| Formula | Space group | Case | Theory | Remark | Isotropic hyperfine interaction with the oxygen-17 nucleus [MHz] | A_dip(¹⁷O) (A∥ = A_iso + 2A_dip) [MHz] | CQ(¹⁷O) [MHz] | EFG asymmetry parameter η | Integrated spin magnetization in the atom's Voronoi volume [electrons] | Site-projected net spin of s character (PAW sphere) [electrons] |
|---|---|---|---|---|---|---|---|---|---|---|
| ferroelectric orthorhombic hafnium(IV) oxide | - | Hf vacancy defect, charge -1, spin 1/2, about C1 symmetry, nucleus: O with 1 O at 1.32 Å and 1 Hf at 2.40 Å, part of the defect and with the most spin | DFT-HSE06 | the state is in doubt; the electron may be partly the host's own | -55.0 | -106 | 17.0 | 0.65 | 0.617 | 0.011 |
| quartz (silicon(IV) oxide) | No. 154 | C-N pair (C_O–N_O), charge 0, spin 1/2, about C1 symmetry, nucleus: O with 2 Si at 1.61 to 1.62 Å, 2.75 Å from the atom with the most spin | DFT-HSE06 | - | -5.18 | -3.39 | -5.02 | 0.33 | 0.019 | 0.001 |